Simulation summary

Compound; System; Method; Remark; Result
otherwise hydrogen-terminated Si(001) 2x1 surface; reaction GeH4(g) → GeH3* + H* (dissociative adsorption) at neighbouring atoms of two dimers in one row (bare Si and bare Si), 2.36 nm² supercell; transition-state theory on rev-vdW-DF2//r2SCAN+rVV10; "r2SCAN+rVV10 missed its lab check on barriers; the saddle may be that of another motion"; "log10 of the rate of crossing the barrier in s⁻¹ (from the gas at 1 Torr, per free site, 800 °C) 4.4; log10 of the rate of crossing the barrier in s⁻¹ (from the gas at 1 Torr, per free site, 1000 °C) 4.3"
hydroxylated (101) surface of α-cristobalite SiO2, 4.9 OH nm⁻², all single silanols; "reaction O-SiMe3* + N2O → O-SiMe2(OMe)* + N2 (oxidant's insertion; following O-H* + SiMe3(NMe2) → O-SiMe3* + HNMe2; the grafted Si is bonded to one O of the surface), 1.63 nm² supercell"; transition-state theory on ωB97M-V//r2SCAN+rVV10; not checked against measurements; "log10 of the rate of crossing the barrier in s⁻¹ (from the gas at 1 Torr, per free site, 100 °C) -31.1; log10 of the rate of crossing the barrier in s⁻¹ (from the gas at 1 Torr, per free site, 200 °C) -24.1; log10 of the rate of crossing the barrier in s⁻¹ (from the gas at 1 Torr, per free site, 300 °C) -19.5; log10 of the rate of crossing the barrier in s⁻¹ (from the gas at 1 Torr, per free site, 400 °C) -16.2; log10 of the rate constant of crossing the barrier in s⁻¹ (from the adsorbed state, 100 °C) -24.9; log10 of the rate constant of crossing the barrier in s⁻¹ (from the adsorbed state, 200 °C) -17.1"
OH-terminated α-Al2O3(0001) with a bridging-OH coverage of 15.3 per nm²; "reaction O-HfCl3* + H2O → O-HfCl2(OH)* + HCl (co-reactant's ligand exchange; following O-H* + HfCl4 → O-HfCl3* + HCl; the grafted Hf is bonded to one O and two OH of the surface), 1.37 nm² supercell"; transition-state theory on rev-vdW-DF2//r2SCAN+rVV10; "r2SCAN+rVV10 missed its lab check on barriers; the products lie above the transition state"; "log10 of the rate of crossing the barrier in s⁻¹ (from the gas at 1 Torr, per free site, 100 °C) 4.0; log10 of the rate of crossing the barrier in s⁻¹ (from the gas at 1 Torr, per free site, 200 °C) 3.9; log10 of the rate of crossing the barrier in s⁻¹ (from the gas at 1 Torr, per free site, 300 °C) 3.8; log10 of the rate of crossing the barrier in s⁻¹ (from the gas at 1 Torr, per free site, 400 °C) 3.8; log10 of the rate constant of crossing the barrier in s⁻¹ (from the adsorbed state, 100 °C) 5.5; log10 of the rate constant of crossing the barrier in s⁻¹ (from the adsorbed state, 200 °C) 7.1"
H-terminated Si(110) except at the reaction site; "reaction SiH3CH3(g) → SiH2CH3* + H* (dissociative adsorption; SiH2CH3 goes to the Ge atom and H to the Si atom) at two bonded surface atoms (bare Si and bare Ge), 1.25 nm² supercell"; transition-state theory on rev-vdW-DF2//r2SCAN+rVV10; r2SCAN+rVV10 missed its lab check on barriers; "log10 of the rate of crossing the barrier in s⁻¹ (from the gas at 1 Torr, per free site, 400 °C) 0.4; log10 of the rate of crossing the barrier in s⁻¹ (from the gas at 1 Torr, per free site, 600 °C) 0.7; log10 of the rate of crossing the barrier in s⁻¹ (from the gas at 1 Torr, per free site, 800 °C) 1.0; log10 of the rate of crossing the barrier in s⁻¹ (from the gas at 1 Torr, per free site, 1000 °C) 1.2; log10 of the rate constant of crossing the barrier in s⁻¹ (from the adsorbed state, 400 °C) 8.5; log10 of the rate constant of crossing the barrier in s⁻¹ (from the adsorbed state, 600 °C) 9.4"
H-terminated Ge(111) with one H per top-layer Ge atom; reaction Ge-H* + HfCl4 → Ge-HfCl3* + HCl (ligand exchange on a hydrogen-ended surface), 1.25 nm² supercell; transition-state theory on HSE06-D3(BJ)//r2SCAN+rVV10; not checked against measurements; "log10 of the rate of crossing the barrier in s⁻¹ (from the gas at 1 Torr, per free site, 100 °C) -13.6; log10 of the rate of crossing the barrier in s⁻¹ (from the gas at 1 Torr, per free site, 200 °C) -10.4; log10 of the rate of crossing the barrier in s⁻¹ (from the gas at 1 Torr, per free site, 300 °C) -8.3; log10 of the rate of crossing the barrier in s⁻¹ (from the gas at 1 Torr, per free site, 400 °C) -6.8; log10 of the rate constant of crossing the barrier in s⁻¹ (from the adsorbed state, 100 °C) -10.2; log10 of the rate constant of crossing the barrier in s⁻¹ (from the adsorbed state, 200 °C) -5.4"
4H-polytype SiC, (000-1) surface with bilayer steps, remaining dangling bonds terminated by H; reaction SiHCl3(g) → SiCl3* + H* (dissociative adsorption) at two neighbouring atoms of a step's edge (bare Si and bare Si), 2.62 nm² supercell; transition-state theory on RPBE//r2SCAN+rVV10; "r2SCAN+rVV10 missed its lab check on barriers; a barrierless path may exist; a spin crossing wasn't calculated; a structure isn't fully relaxed; its electronic state is in doubt"; "log10 of the rate of crossing the barrier in s⁻¹ (from the gas at 1 Torr, per free site, 1100 °C) 1.5; log10 of the rate of crossing the barrier in s⁻¹ (from the gas at 1 Torr, per free site, 1350 °C) 1.8; log10 of the rate of crossing the barrier in s⁻¹ (from the gas at 1 Torr, per free site, 1600 °C) 2.0"
β-Si3N4(0001) with NH2 at 6.0 × 10¹⁴ cm⁻² and NH at 6.0 × 10¹⁴ cm⁻²; reaction N-H* + SiH3(NMe2) → N-SiH3* + HNMe2 (first ligand exchange), cell area 1.50 nm²; transition-state theory on HSE06-D3(BJ)//r2SCAN+rVV10; r2SCAN+rVV10 missed its lab check on barriers; "log10 of the rate of crossing the barrier in s⁻¹ (from the gas at 1 Torr, per free site, 100 °C) -8.6; log10 of the rate of crossing the barrier in s⁻¹ (from the gas at 1 Torr, per free site, 200 °C) -6.7; log10 of the rate of crossing the barrier in s⁻¹ (from the gas at 1 Torr, per free site, 300 °C) -5.5; log10 of the rate of crossing the barrier in s⁻¹ (from the gas at 1 Torr, per free site, 400 °C) -4.6; log10 of the rate constant of crossing the barrier in s⁻¹ (from the adsorbed state, 100 °C) -1.9; log10 of the rate constant of crossing the barrier in s⁻¹ (from the adsorbed state, 200 °C) 0.9"
pristine anatase TiO2(101); etch step Br2(g) → Br (on 1 O) + Br (on 1 Ti) (Br2 breaking its Br-Br bond), cell area 1.16 nm²; transition-state theory on rev-vdW-DF2//r2SCAN+rVV10; "not checked against measurements; a lower path may exist"; "log10 of the rate of crossing the barrier in s⁻¹ (from the gas at 1 Torr, per free site, 25 °C) -9.6; log10 of the rate of crossing the barrier in s⁻¹ (from the gas at 1 Torr, per free site, 250 °C) -4.5; log10 of the rate of crossing the barrier in s⁻¹ (from the gas at 1 Torr, per free site, 600 °C) -1.7; log10 of the rate constant of crossing the barrier in s⁻¹ (from the adsorbed state, 25 °C) -6.2; log10 of the rate constant of crossing the barrier in s⁻¹ (from the adsorbed state, 250 °C) 1.8; log10 of the rate constant of crossing the barrier in s⁻¹ (from the adsorbed state, 600 °C) 6.0"